Crystal  Space group  Case  Theory  Result  experimental value
4H-carborundum  -  (10-10) slab, 8.0 Å film, hydrogen-capped  DFT (PBEsol)  ionization energy 5.01 eV  -
CaAgAs  P63/mmc  (11-20) slab, 6.6 Å film  DFT (r2SCAN)  calculated band gap 0.34 eV  -
HfZrGe2O8  I-4  Cu_i (q = 0) defect, 24-atom cell  DFT (PBE)  largest shift of a host atom 0.302 Å  -
bismuth selenide iodide (BiSeI)  Pnma  (010) slab, 8.4 Å film  DFT (LDA)  ionization energy 6.05 eV  BiSeI (Pnma): ionisation energy = 6.3 eV (approximate; BiOI contamination observed on sample surface)
germanium monoarsenide (GeAs)  I4mm  -  DFT (PBE)  energy of formation 0.04 eV/atom  -
θ-tantalum(III) nitride  -  V_Ta (q = 0) defect, 36-atom cell  r2SCAN+SOC  density of states within about 0.4 eV of the Fermi level 0.161 states/eV per atom  -
rock salt tantalum(IV) carbide  -  H_i (q = 0) defect, 32-atom cell, Ta-rich  MACE-MPA-0 (machine-learned potential)  defect formation energy 1.65 eV  -
TiNbP2  Imm2  (100) surface, 8.3 Å film  rev-vdW-DF2  density of states within about 0.2 eV of the Fermi level 0.907 states/eV per atom  -